Simulation summary

At the SCAN+rVV10 level, CaLaAuZn (space group F-43m) shows a density of states N(E) averaged over approximately EF ± 0.2 eV of 0.631 states/eV per atom and an average vF of 4.704 10⁵ m/s.
At the r2SCAN+rVV10 level, Hf2CrIr (space group P4/mmm) (remark: doubtful: it includes the strain energy of another functional's geometry) shows a formation enthalpy of -0.5 eV per atom.
According to EAM (force field), ZrTa2W8 (space group C2/m) has a bulk modulus B0 of 258 GPa.
At the vdW-DF-C09 level, Ba2Rh2Zn (space group R-3m) (remark: doubtful: it includes the strain energy of another functional's geometry) shows a formation enthalpy of -0.2 eV per atom.
According to r2SCAN meta-GGA, WV2C (space group Cmcm) (+1% [100] uniaxial strain) has a density of states N(E) averaged over approximately EF ± 0.2 eV of 0.450 states/eV per atom, a total energy per atom referenced to zero strain of 1.163 meV atom⁻¹ and a tension-positive uniaxial stress of 3.495 GPa.
According to AM05, cubic YSn3 has an average vF of 7.428 10⁵ m/s.
At the rev-vdW-DF2 level, ordered Hf0.8Zr0.2S1.8Te0.2 (space group P3m1) shows a formation enthalpy of -1.6 eV per atom.
At the GW (G0W0 from r2SCAN) level, a nanosheet of ordered W0.5Mo0.5S1.5Se0.5 (in-plane uniaxial ε = +1%, ⊥ shortest lattice translation) shows a computed electronic band gap of 2.6 eV.
At the HSE06+D3 level, Ge6H14O5 (space group C2) (pressurized to 3 GPa) shows an average volume per atom of 11 Å³ per atom.
At the HSE06 hybrid DFT level, C14H14NiO16 (space group P-1) shows a computed electronic band gap of 3.5 eV.
According to optB86b-vdW, BI3 (boron iodide) (space group P6_3/m) (pressurized to 4 GPa) has an effective mass of electrons of 0.84 m_0.
According to DFT (PBEsol), K2CdSnCl6 (space group R3) has an elastic tensor component C13 of 23.54 GPa, an elastic tensor component C33 of 28.27 GPa, an elastic tensor component C44 of 10.09 GPa, a ν_VRH of 0.372, a polycrystalline longitudinal sound velocity of 3.603 km/s and a transverse wave speed cT in a polycrystalline solid of 1.629 km/s.
According to optPBE-vdW, PbCuF4 (space group C2/m) has an average volume per atom of 16 Å³ per atom.
At the r2SCAN+D3(BJ) level, C10H22 (decane) (space group P-1) shows a computed direct band gap of 7.216 eV.
At the RS-DDH level, Cs2InSb (space group P2_1/m) shows a computed electronic band gap of 1.0 eV.
At the r2SCAN meta-GGA level, CdSnGeO5 (space group C2/c) shows a length of lattice vector a of 6.804 Å, a b lattice parameter of 8.968 Å, a c-axis lattice parameter of 7.352 Å, a calculated density of 6.218 g/cm³, a mean nearest-neighbor separation of 1.873 Å and a β (conventional cell) of 114.0 deg.
At the HSE06 hybrid DFT level, Ba4PtPd (space group C2/m) shows a formation enthalpy of -0.6 eV per atom.
According to HSE06+D3, Sc2CI2 (space group R-3m) (input structure in space group R-3m) has a computed electronic band gap of 0.7 eV.
According to r2SCAN meta-GGA, WTeO6 (space group P6/mmm) has a computed electronic band gap of 0.8 eV.
Experimentally, Se (trigonal, P3121) at ambient pressure has a hole mass of 1.4 m_e (density-of-states). According to rSCAN, cyclohexaselenium (selenium) (pressurized to 3 GPa) has a harmonic average of the effective mass of holes over crystal directions of 1.479 m_0.
At the MS-PBEl level, Ta2Se3 (space group P21/m) (+0.75% biaxial strain in the (100) plane) shows a density of states N(E) averaged over approximately EF ± 0.2 eV of 0.432 states/eV per atom.
At the TM level, SbSeO (space group I4/mmm) (lattice fixed to that of SbSO) shows a density of states N(E) averaged over approximately EF ± 0.2 eV of 0.131 states/eV per atom.
At the HSE06 hybrid DFT level, Ga6NP5 (space group P3m1) shows a computed direct band gap of 0.427 eV.
According to DFT (PBEsol), L10 NiPt ((100) biaxial strain, ε = +2.4%) has an average volume per atom of 13 Å³ per atom.
At the DFT (PBEsol) level, ordered SrCoGe0.5Si0.5 (space group P4mm) shows a reflectivity R(λ = 589 nm) of 41.76 %, a refractive index at 589 nm of 2.130, an extinction coefficient κ (λ = 589 nm) of 2.198, a refractive index at 193 nm of 1.461 and an extinction coefficient κ (λ = 193 nm) of 1.290.
According to WC, Mo2RhPt (space group Cmmm) (+4.5% shear strain between [100] and [010]) has a density of states N(E) averaged over approximately EF ± 0.2 eV of 0.753 states/eV per atom and an average vF of 4.529 10⁵ m/s.
According to r2SCAN+rVV10, MnOs6Ga (space group P-6m2) has a density of states N(E) averaged over approximately EF ± 0.2 eV of 0.994 states/eV per atom.
According to AM05, Ti3Ni4 (space group I4/mmm) (remark: doubtful: it includes the strain energy of another functional's geometry) has a formation enthalpy of -0.3 eV per atom.
According to PET-MAD-S 1.6+D3(BJ) (machine-learned potential), C14H4Cl6N4 (space group P-1) has an average volume per atom of 14 Å³ per atom.
At the PET-OMAD-S (machine-learned potential) level, V3Ag (space group Pm-3m) (remark: without LO-TO splitting) shows a highest phonon wavenumber at q = 0 (without LO–TO splitting) of 279 cm-1.
At the DFT-LDA level, Ru4CoIr7 (space group C2) shows a density of states N(E) averaged over approximately EF ± 0.4 eV of 0.998 states/eV per atom.
At the DFT (PBEsol) level, Ga4Al3NAs6 (space group R3m) shows an average volume per atom of 21 Å³ per atom.